Simulation summary

The reaction O-H* + HfCp(OMe)3 → O-Hf(C5H5)(OMe)2* + MeOH (HfCp(OMe)3 = (cyclopentadienyl)trimethoxohafnium) at a full inhibitor layer of (dimethylamino)trimethylsilane (bound by SiMe3(NMe2) + H* → SiC3H9* + C2H7N; 2.8 per nm²), less one molecule per cell, on a-SiO2 (4.1 OH/nm²) (in-plane cell area 1.45 nm², pressure of the gas 10 Pa) was studied in transition-state theory on HSE06-D3(BJ)//r²SCAN+rVV10 (remark: not checked against measurements; one patch of a glass that a learned potential made; the slab has a lower form; with estimated vibrations), where its log10(r_net / s⁻¹) per site at 150 °C, competing reactions neglected equals 1.7, its log10(r_net / s⁻¹) per site at 250 °C, competing reactions neglected equals 0.3 and its log10(r_net / s⁻¹) per site at 350 °C, competing reactions neglected equals -0.5.
Within transition-state theory on rev-vdW-DF2//r²SCAN+rVV10, the reaction [C6H5S]* + HfCl4 → Cl* + [C6H5S]HfCl3 at a full inhibitor layer of benzenethiol (bound by PhSH + NH2* → C6H5S* + NH3; 3.4 per nm²) on a-Si3N4 with 4.3 NH2/nm² and 4.3 NH/nm² (in-plane cell area 1.16 nm², pressure of the gas 10 Pa) (remark: not checked against measurements; its edge-sharing tetrahedra may be unusually reactive; one patch of a glass that a learned potential made; the slab has a lower form; with estimated vibrations) is found to have a log10(r_net / s⁻¹) per site at 150 °C, competing reactions neglected of -22.0, a log10(r_net / s⁻¹) per site at 250 °C, competing reactions neglected of -18.1 and a log10(r_net / s⁻¹) per site at 350 °C, competing reactions neglected of -15.5.
Within transition-state theory on rev-vdW-DF2//r²SCAN+rVV10, the reaction [C4H9S]* + Hf(NO3)4 → NO3* + [C4H9S]Hf(NO3)3 at a full inhibitor layer of butanethiol (bound by BuSH → C4H9S* + ½ H2; 5.7 per nm²), less one molecule per cell, on clean (0001) surface of ruthenium (in-plane cell area 1.57 nm², pressure of the gas 10 Pa) (remark: not checked against measurements; from a constrained structure, not a true saddle; the adsorbed precursor is ionized, so this holds only at about one per cell; the top may be a constrained point on the way into the layer; with estimated vibrations) is found to have a log10(r_net / s⁻¹) per site at 150 °C, competing reactions neglected of -16.5, a log10(r_net / s⁻¹) per site at 250 °C, competing reactions neglected of -12.4 and a log10(r_net / s⁻¹) per site at 350 °C, competing reactions neglected of -9.6.
The reaction OH* + toluidine → C7H8N* + H2O (toluidine = p-toluidine) on a-HfO2 (6.7 OH/nm²) (in-plane cell area 1.19 nm², pressure of the gas 10 Pa) was studied in transition-state theory on HSE06-D3(BJ)//r²SCAN+rVV10 (remark: r2SCAN+rVV10 missed its lab check on sticking probabilities; one patch of a glass that a learned potential made; with estimated vibrations), where its log10(r_net / s⁻¹) per site at 150 °C, competing reactions neglected equals -5.9, its log10(r_net / s⁻¹) per site at 250 °C, competing reactions neglected equals -1.7, its log10(r_net / s⁻¹) per site at 350 °C, competing reactions neglected equals -0.5 and its log10(r_net / s⁻¹) per site at 450 °C, competing reactions neglected equals -0.2.